Calculated properties

DFT (PBEsol) run on tetragonal Cu2Sc [I4/mmm, no. 139] finished: formation energy = -0.3 eV atom⁻¹
PBE+D3 run on wurtzite BP [P63mc] finished: formation energy = -0.5 eV atom⁻¹; vs experiment: BP (cubic, F-43m): formation enthalpy -27.6 kcal/mol (298 K)
DFT (PBEsol) run on hexagonal MoZr3N4 [P-6m2, no. 187] finished: formation energy = -1.4 eV atom⁻¹
rev-vdW-DF2 run on rock-salt YSe [Fm-3m, no. 225] finished: formation energy = -1.9 eV atom⁻¹
DFT (PBEsol) run on tetragonal ordered Ta0.5Nb0.5C [P-4m2, no. 115] finished: formation energy = 0.0 eV atom⁻¹
PET-OMAD-S (machine-learned potential) run on ScAg2Ga [Fm-3m] finished: formation energy = -0.3 eV atom⁻¹
PET-OMAD-S (machine-learned potential) run on cubic SnSr3Te4 [Pm-3m, no. 221] finished: formation energy = -1.4 eV atom⁻¹
TPSS run on In3PAsSb [Imm2] (remark: doubtful: it includes the strain energy of another functional's geometry) finished: formation energy = -0.1 eV atom⁻¹
optB88-vdW run on TiMo [Pm-3m] finished: formation energy = -0.1 eV atom⁻¹
SevenNet-0 (machine-learned potential) run on tetragonal Nb2Si2C3 [I4/mmm, no. 139] finished: formation energy = 0.3 eV atom⁻¹
DFT (PBEsol) run on tetragonal Cd2SrGe2 [I4/mmm, no. 139] finished: formation energy = -0.3 eV atom⁻¹
DFT (PBEsol) run on cubic Pd2Si [Fm-3m, no. 225] finished: formation energy = -0.7 eV atom⁻¹; vs experiment: Pd2Si (P-62m): formation enthalpy -240 kJ/mol, or -0.828 eV/atom (298 K)